* RuAl (ruthenium monoaluminide) (space group Pm-3m), Nb replacing Al, rich limits set by the pure elements or spontaneous vacancies, ignoring other compounds: optB86b-vdW on r²SCAN geometries (remark: not checked against measurements) defect formation energy of dissolved Nb, Ru-rich chemical potentials, bulk Nb reference -1.40 eV, defect formation energy of dissolved Nb, Al-rich chemical potentials, bulk Nb reference -0.14 eV
* ZrSi2 (zirconium disilicide) (space group Cmcm), Fe interstitial defect: PBEsol on r²SCAN geometries (remark: not checked against measurements) dissolution energy of Fe, referenced to bulk Fe -1.17 eV
* NbN (niobium(III) nitride) (space group P-6m2), Fe interstitial defect: optB86b-vdW on r²SCAN geometries (remark: not checked against measurements) dissolution energy of Fe, referenced to bulk Fe 6.23 eV
* VSi2 (space group P6222), S trapped at a vacancy of V, S next to 6 Si and 1 V, including the vacancy's formation, S taken from H2S with release of H2, removed V referred to the pure element: PBEsol on rescaled r²SCAN geometries (remark: not checked against measurements) dissolution energy neglecting zero-point vibrations 4.63 eV, dissolution energy with r2SCAN zero-point correction 4.55 eV
* Ni2Si (dinickel silicide) (space group Pnma), Sb replacing Ni, the lowest of the inequivalent sites: RPBE on r²SCAN geometries (remark: not checked against measurements) Sb impurity formation energy, referenced to bulk Sb and bulk Ni 4.04 eV
* Zr_i in amorphous Cu50Zr50, relaxed from the largest voids, mean over sites: r²SCAN (remark: not checked against measurements; a learned potential made the glass) dissolution energy relative to bulk Zr 0.74 eV, insertion energy at the transition state of the easiest hop, with respect to bulk Zr 1.98 eV
* an extra Ti atom in amorphous LaAlO3, charge +4, Fermi level at mid-gap, mean over cells' lowest sites: r²SCAN+rVV10 on r²SCAN geometries (remark: not checked against measurements; a learned potential made the glass) dissolution energy relative to bulk Ti -3.73 eV, solution energy (atomic Ti reference) -8.61 eV
* Nb (columbium) (space group Im-3m), Cl interstitial defect, most stable site, Cl next to 6 Nb, Cl taken from Cl2 gas: r²SCAN (remark: not checked against measurements) dissolution energy neglecting zero-point vibrations 0.65 eV, solution energy E_sol including zero-point energy 0.70 eV
* Ta4N3 (space group I4/mmm), Be on Ta's site, vacancy-ordered rock-salt structure, the lowest of the inequivalent sites: optB86b-vdW on r²SCAN geometries (remark: not checked against measurements) Be impurity formation energy, referenced to bulk Be and bulk Ta 1.36 eV
* Ni2Al3 (space group P-3m1), interstitial Br, most stable site, Br takes a site of Ni and pushes that atom out, Br next to 7 Al, host Ni displaced off the lattice sites, Br taken from HBr with release of H2: r²SCAN (remark: not checked against measurements; the lowest interstitial has a host atom off its site, which may take a high barrier to reach) dissolution energy neglecting zero-point vibrations 3.92 eV, solution energy E_sol including zero-point energy 3.92 eV
* ScAl (space group Pm-3m), Na on Sc's site, rich limits set by the pure elements or spontaneous vacancies, ignoring other compounds: optB86b-vdW on r²SCAN geometries (remark: not checked against measurements) defect formation energy of dissolved Na, Sc-rich chemical potentials, bulk Na reference 1.46 eV, defect formation energy of dissolved Na, Al-rich chemical potentials, bulk Na reference 0.51 eV
* Pt_i in amorphous Si2N2O, charge -1, Fermi level at mid-gap, mean over cells' lowest sites: PBEsol on r²SCAN geometries (remark: not checked against measurements; a learned potential made the glass) dissolution energy relative to bulk Pt 2.45 eV, solution energy (atomic Pt reference) -3.96 eV